| Formula | Space group | System | Functional | Remark | Result | lab value |
|---|---|---|---|---|---|---|
| YAu3Ga2 | C2/m | - | r2SCAN | - | shear modulus of elasticity 32 GPa; Young's modulus (Y) 88 GPa | - |
| Pt2MgSi2(112) slab | P4/nmm, no. 129 | - | r2SCAN | - | WF 4.54 eV | - |
| ordered Hf0.875Ti0.125O2(100) slab | P1, no. 1 | - | r2SCAN | - | surface energy 1.39 J m-2 | - |
| VLi2F6 | P4_2/mnm, no. 136 | - | r2SCAN+U | - | B_0 57 GPa | - |
| CaNi4B4 | P42/n | - | r2SCAN | - | V/N 10.4 Å^3/atom | - |
| α-tin monoxide | - | - | r2SCAN+rVV10 | - | crystal density 6.52 g/cm3; formation energy ΔE_cp relative to the most competing phases 39 meV per atom; crystal binding energy relative to isolated atoms 4.58 eV atom⁻¹ | density = 6.446 g/cm³ (tetragonal), cohesive energy = 4.3188 eV per atom (tetragonal, 0 K) |
| pyrochlore Mo2Dy2O7 | - | - | PBEsol+DMFT at 600 K | 4f levels left out | spectral weight on magnetic ions normalised to the total at the poorer edge of the DMFT energy gap, assigned 0 if there is no gap or a broad band sets it 0.00 % | - |
| Co2ZrSi2 | I4/mmm, no. 139 | compare: elements | PBEsol | - | PBEsol equilibrium volume 13.14 Å^3/atom; PBEsol formation energy -0.890 eV atom⁻¹ | - |
| AlFe5Mn2 | P4/mmm, no. 123 | j: 0.85, double counting: fixed, bands: pbesol, kelvin: 600 | PBEsol+DMFT at 600 K with J = 0.85 eV and a fixed double counting, paramagnetic | - | DMFT-calculated electronic gap of the paramagnet 0.0 eV; maximum persistent local magnetic moment along one axis in the paramagnetic state (DMFT) 3.03 μB; largest equal-time local moment along one axis in DMFT 3.31 μB | - |
| V2Y2O7 | P-1, no. 2 | - | r2SCAN+U | - | shear modulus of elasticity 40 GPa; Young's modulus (Y) 107 GPa | - |
| Co5Ti4Mg | R-3m, no. 166 | - | r2SCAN | - | B_0 149 GPa | - |
| Ruddlesden-Popper Ti3Ca4O10 | - | - | r2SCAN+U | - | shear modulus of elasticity 90 GPa; Young's modulus (Y) 228 GPa | - |
| Cr3AgO8 | C2/m, no. 12 | - | r2SCAN+U | - | ΔH_f -1.65 eV atom⁻¹ | - |
| Ti2CrO5 | P-1, no. 2 | - | r2SCAN+DMFT at 600 K | - | spectral weight on magnetic ions normalised to the total at the poorer edge of the DMFT energy gap, assigned 0 if there is no gap or a broad band sets it 62 % | - |
| Mo2LiO4 | Imma, no. 74 | - | r2SCAN+U | - | magnetization M 0.00 Bohr magnetons per atom | - |
| MnCu3 | Pm-3m | - | r2SCAN+DMFT at 600 K with a fixed double counting, paramagnetic | - | DMFT-calculated electronic gap of the paramagnet 0.0 eV; largest equal-time local moment along one axis in DMFT 3.70 μB; maximum persistent local magnetic moment along one axis in the paramagnetic state (DMFT) 3.60 μB | - |